monoclinic UTe2I2 [C2/m, No. 12] by r2SCAN+rVV10 -> in-plane electron effective mass 11 m₀, electron DOS effective mass 8.6 m₀, electron effective density of states (Nc) at 300 K 6.3e+20 cm^-3, energy of the next same-spin conduction band above the lowest conduction band 0.00 eV, hole effective mass mh* 8.1 m₀, in-plane hole effective mass m*h,∥ 9.3 m₀
tetragonal LaMg9Zn2 [I41/amd, No. 141] by DFT-r2SCAN -> density of states at the Fermi energy 0.39 per eV per atom
rhombohedral Ba4GeSi [R-3m, No. 166] by DFT-r2SCAN -> bulk modulus K 22 GPa
monoclinic MgAg2Ga8 [C2/m, No. 12] by DFT-r2SCAN -> plasma energy ħω_p 5.31 eV, Fermi velocity vF (rms) 8.24 ×10⁵ m/s, resistivity–mean free path product (ρλ) 15.5 ×10⁻¹⁶ Ω m², min. plasma freq. 4.52 eV, maximum plasma energy ħω_p 6.21 eV, electrical resistivity times electron mean free path (ρ·λ) for transport along the best axis 11.9 ×10⁻¹⁶ Ω m²
Cs2Rb4Be2O5 [C2/m] by r2SCAN shifted to the HSE06 gap -> photon energy hν at the 1 per micron onset of direct absorption 4.32 eV, calculated blueshift of the absorption onset from the bandgap 0.53 eV, photon energy hν at the 10 per micron onset of direct absorption 5.17 eV, absorption coefficient at 589 nm from direct transitions 0.00 per μm, photovoltaic efficiency limit of a 0.5 μm film from direct optical transitions 0.0 %
tetragonal La2NiIrB2N2 [P-4m2, No. 115] by DFT-r2SCAN -> total DOS at the Fermi energy calculated with SOC 0.27 per eV per atom, atomisation energy per atom including spin-orbit effects 6.25 eV per atom
Ca3Cu2Ag4 [C2/m] by DFT-r2SCAN -> Im ε_inter at ħω = 0.5 eV 55, Im ε_inter at ħω = 0.75 eV 30, Im ε_inter at ħω = 1 eV 16, Im ε_inter at ħω = 1.25 eV 20, Im ε_inter at ħω = 1.5 eV 18, Im ε_inter at ħω = 2 eV 14
monoclinic BeAlH5 [P21, No. 4] by DFT-r2SCAN -> Al 3p PDOS per atom integrated over occupied states 1.6, occupied Al 3p band center relative to the valence band maximum -3.38 eV, H 1s PDOS per atom integrated over occupied states 1.2, occupied H 1s band center relative to the valence band maximum -2.85 eV
tetragonal Sc2ZrPtO [P4/mmm, No. 123] by DFT-r2SCAN -> calculated E_gap 0.0 eV
tetragonal Zr3Ga [I4/mmm, No. 139] by DFT-r2SCAN -> enthalpy of formation -0.3 eV per atom
monoclinic KYP2O6 [C2/c, No. 15] by r2SCAN shifted to the HSE06 gap -> photon energy hν at the 1 per micron onset of direct absorption 6.29 eV, calculated blueshift of the absorption onset from the bandgap 0.27 eV, photon energy hν at the 10 per micron onset of direct absorption 7.06 eV, absorption coefficient at 589 nm from direct transitions 0.00 per μm, photovoltaic efficiency limit of a 0.5 μm film from direct optical transitions 0.0 %
hexagonal VCoGa [P-62m, No. 189] by DFT-r2SCAN -> abs(CQ) for Ga 32.1 MHz, highest-frequency Ga NQR line 16.1 MHz